Computed values

r2SCAN meta-GGA gives an In atom (bonded to 5 O; 3.64 Å from the defect) at an O vacancy (charge 0; the missing O was bonded to 2 In, 1 Ga and 1 Zn; nearest metals Zn at 1.6 Å, Ga at 1.7 Å, In at 2.4 Å, In at 2.6 Å and In at 3.5 Å) in amorphous In-Ga-Zn oxide (In:Ga:Zn = 2:3:1) (remark: not checked against measurements; a learned potential made the glass; with the core hole its sign may differ) an initial-state In 1s binding-energy shift (relative to its element's mean in the defect-free film) of 0.15 eV and an initial-state In 1s binding-energy shift (relative to the same atom without the defect) of -0.04 eV.

r2SCAN meta-GGA predicts that an O atom (bonded to 3 In; to 3 In and 1 Zn without the defect; 2.77 Å from the defect) at two interstitial H from a split H2 (charge 0; as one H on metal and a hydroxyl; the metals nearest to either H are In at 1.8 Å, In at 2.6 Å, In at 2.6 Å, In at 2.6 Å and In at 2.7 Å) in amorphous indium gallium zinc oxide with an atomic ratio of In:Ga:Zn = 4:1:1 (remark: not checked against measurements; a learned potential made the glass; with the core hole its sign may differ) has an initial-state O 1s binding-energy shift (relative to its element's mean in the defect-free film) of -0.36 eV and an initial-state O 1s binding-energy shift (relative to the same atom without the defect) of -0.18 eV.

ωB97X-D3(BJ) predicts that the gas-phase protolysis Rh(Me-amd)(CO)₂ + HI → RhI(CO)₂ + HMe-amd (HMe-amd: N,N'-dimethylacetamidine, Me-amd: N,N'-dimethylacetamidinate) has a reaction entropy at 298 K and 1 bar of 47.2 J/(mol K).

PBEsol ΔSCF on r2SCAN+rVV10 geometries gives a surface Hf atom (bonded to 5 O, and to Cl of the adsorbate; 0.8 Å below the adsorbate-free surface's top heavy atom; one of 2 alike) beside reacted SiCl4 (split into Cl3Si (on Hf and O) and Cl (on Hf)) on clean m-HfO₂(001) (coverage 0.95 per nm²) (remark: its lab check passed, but had no case like this; the surface is metastable, as it has a lower form; includes a rearrangement of the slab; other products may be lower; less sure for a transition metal in a compound) a core-level Hf 4f7/2 binding-energy shift (relative to the substrate's own line) of -0.15 eV.

r2SCAN+rVV10 gives initially bare Mo(211), after adsorbing 6.2 Br per nm² (0.97 nm² cell) (remark: r2SCAN+rVV10's magnetism here may be an artefact; this method missed its lab check on level shifts) a work function of 4.74 eV and a change in work function from the unmodified surface of 0.54 eV.

HSE06 on r2SCAN geometries predicts that an O atom (bonded to 4 In; 3.61 Å from the defect) at an O vacancy (charge 0; the missing O was bonded to 3 In and 1 Ga; nearest metals In at 1.7 Å, In at 2.0 Å, Ga at 2.4 Å, In at 2.7 Å and In at 3.6 Å) in indium gallium oxide (amorphous, 3 In per 1 Ga) (remark: such values missed their lab check; a learned potential made the glass) has a quadrupole coupling C_Q of ¹⁷O of 1.13 MHz.

r2SCAN on HSE06 geometries gives the Cd-In pair (Cd_Ga–In_Ga) in wurtzite gallium nitride (space group P6₃mc, hexagonal) (charge 0, spin 1/2, about Cs symmetry, nucleus: Cd with 4 N at 2.14 to 2.25 Å, part of the defect, 2.25 Å from the atom with the most spin) a net spin on the atom (in its Voronoi cell) of 0.039 electrons.

r2SCAN meta-GGA gives an O atom (bonded to 3 Ga; 3.19 Å from the defect) at an O vacancy holding one H (charge +1; as H on metal; the missing O was bonded to 3 Ga; nearest metals Ga at 1.8 Å, Ga at 2.2 Å, Ga at 2.3 Å, Ga at 3.1 Å and Ga at 3.6 Å) in amorphous Ga2O3 (remark: not checked against measurements; a learned potential made the glass; without the cell's charged background, about 0.2 eV higher per unit of positive charge; with the core hole its sign may differ) an initial-state O 1s binding-energy shift (relative to its element's mean in the defect-free film) of 0.51 eV and an initial-state O 1s binding-energy shift (relative to the same atom without the defect) of 0.24 eV.

harmonic transition-state theory on r2SCAN+rVV10//rev-vdW-DF2 predicts that the loss of one H atom from adsorbed N₂H₄ to the Rh(211) surface, leaving NH₂NH* and H*, at a CH₂CHCH₂ precoverage of 2.8 per nm² (1.07 nm² cell) (remark: the same calculation in rev-vdW-DF2 missed its lab check on clean surfaces' barriers; the slab's lower magnetic state isn't used) has a log10 of the forward rate constant in s⁻¹ (200 °C) of 6.8, a log10 of the forward rate constant in s⁻¹ (300 °C) of 7.9 and a log10 of the forward rate constant in s⁻¹ (400 °C) of 8.7.

rev-vdW-DF2 gives atomic F on the Si-terminated tetragonal WSi2(112) surface (the most weakly bound atom of an adsorbed layer of 4.8 F atoms/nm² (4 per cell), with the others left on the surface, most stable site) a largest displacement of a host atom (in the cell, from all its F atoms together) of 0.08 Å and a strain energy of the host lattice (in the cell, from all its F atoms together) of 0.17 eV.

LAK on r2SCAN geometries predicts that an O atom (bonded to 3 In and 1 Ga; 3.78 Å from the defect) at an O vacancy (charge +2; the missing O was bonded to 2 In and 1 Ga; nearest metals Ga at 2.0 Å, In at 2.3 Å, In at 2.5 Å, Ga at 2.7 Å and In at 3.0 Å) in indium gallium oxide (amorphous, 2 In per 1 Ga) (remark: such values missed their lab check; a learned potential made the glass) has a quadrupole coupling C_Q of ¹⁷O of -2.48 MHz.

r2SCAN meta-GGA predicts that an In atom (bonded to 5 O; to 6 O without the defect; 2.44 Å from the defect) at an O vacancy with one H 2.1 Å away (charge -1; as H on metal; the missing O was bonded to 1 In, 1 Ga and 1 Zn; the metals nearest to the vacant site are Zn at 1.5 Å, Ga at 1.6 Å, In at 2.4 Å, Ga at 3.1 Å and Zn at 3.3 Å) in amorphous indium gallium zinc oxide with an atomic ratio of In:Ga:Zn = 1:3:2 (remark: such values missed their lab check, which had only other elements; a learned potential made the glass; the structure isn't a minimum in HSE06; metals trap two of the electrons, and in HSE06 such forms are almost never as stable as charge +1) has a quadrupole coupling C_Q of ¹¹⁵In of -203 MHz and a field-gradient asymmetry η of 0.50.

r2SCAN meta-GGA gives substitutional Co on the Si site at the Lomer dislocation core in Si (silicon) (space group Fd3̄m, cubic) (Burgers vector 1/2⟨110⟩, line along ⟨110⟩, glide plane (001), core structure: 5/7 ring, one defect per 15.4 Å of line) (remark: not checked against measurements; the crystal between the cell's cores is strongly sheared) a transition level above the bulk valence band (+1/0, in the bulk) of 0.19 eV and a transition level above the bulk valence band (0/-1, in the bulk) of 0.49 eV.

HSE06-D3(BJ)//r2SCAN+rVV10 with a CCSD(T) cluster correction predicts that the reaction N-H* + Si3H8 → N-SiH2(SiH3)* + SiH4 (first ligand exchange) on β-Si3N4(0001) with 6.0 NH2 and 6.0 NH per nm² (1.50 nm² cell) (remark: r2SCAN+rVV10 missed its lab check on barriers; a higher saddle may lie on the way; the saddle covers only part of the step) has an activation barrier (from the adsorbed state) of 1.30 eV, a transition-state energy (relative to the separated reactants) of 0.73 eV, a reverse barrier (from the adsorbed products) of 1.84 eV and an overall barrier (largest rise from any state to a later one, desorption included) of 1.30 eV.

r2SCAN+rVV10//rev-vdW-DF2 gives the reaction 1/3 Al(CH3)3(g) + 1/3 [CuCl]3(g) → Cu(s) + 1/3 AlCl3(g) + CH3(g) (remark: this method missed its lab check, putting depositions too far uphill) an electronic reaction energy of 0.24 eV, a reaction free energy with each gas at 1 bar (200 °C) of -0.21 eV, a reaction free energy with each gas at 1 bar (300 °C) of -0.29 eV and a reaction free energy with each gas at 1 bar (400 °C) of -0.37 eV.

LAK ΔSCF on r2SCAN geometries predicts that an In atom (with a share of the trapped electrons; neighbours O at 2.15, 2.26, 2.27, 2.31 and 2.49 Å; nearest metal Zn at 2.87 Å; 2.91 Å from the defect) at interstitial H (charge -1; as a hydroxyl; nearest metals Zn at 2.3 Å, Zn at 2.4 Å, In at 2.5 Å, Zn at 2.7 Å and Ga at 2.8 Å) in amorphous indium gallium zinc oxide with an atomic ratio of In:Ga:Zn = 5:1:3 (remark: not checked against measurements; a learned potential made the glass; the structure isn't a minimum in HSE06; it may ionize in a larger cell; metals trap two of the electrons, and in HSE06 such forms are almost never as stable as charge +1; includes a lasting rearrangement of the glass; without the cell's charged background, about 0.2 eV higher per unit of positive charge) has a core-level In 3d binding-energy shift (relative to its element's mean in the defect-free film) of -0.57 eV.